Simulation summary

Task: estimate the r²SCAN+rVV10 result for tetragonal Hg₂CdZnTe₄ (space group I4̄2m, No. 121).
Answer: K0 45 GPa

Task: estimate the r2SCAN result for orthorhombic Y₂MgGeO₆ (space group Pmc2₁, No. 26).
Answer: K0 146 GPa

Task: estimate the r²SCAN+U result for Mg6ThO8 (space group P4/nmm).
Answer: K0 157 GPa

Q: What does PBEsol give for tetragonal Nb₆Hg₂Zn (space group I4/mmm, No. 139)?
A: The K0 is 146 GPa.

Q: What does r2SCAN give for tetragonal yttrium orthoniobate (space group I4₁/amd, No. 141)?
A: The K0 is 136 GPa.

Task: estimate the r2SCAN result for monoclinic BaV₄O₁₀ (space group C2/m, No. 12).
Answer: K0 107 GPa

Q: What does r²SCAN+U give for rhombohedral KMn₂(PO₄)₃ (space group R3̄c, No. 167)?
A: The K0 is 127 GPa.

Q: What does r2SCAN give for MgZnSi2N4 (space group Pc)?
A: The K0 is 200 GPa.

Task: estimate the r²SCAN+rVV10 result for orthorhombic CsLiI₂ (space group Cmc2₁, No. 36).
Answer: K0 14 GPa

Q: What does r2SCAN give for hexagonal NiNb₄Se₈ (space group P6₃/mmc, No. 194)?
A: The K0 is 68 GPa.

Experimentally, SiO2 (amorphous, fused silica) has a bulk modulus of 36.9 GPa (Corning 7940).
Task: estimate the r2SCAN result for cubic silicon(IV) oxide (space group Ia3̄, No. 206).
Answer: K0 52 GPa

Q: What does r2SCAN give for triclinic Hf₃O₅F₂ (space group P1̄, No. 2)?
A: The K0 is 136 GPa.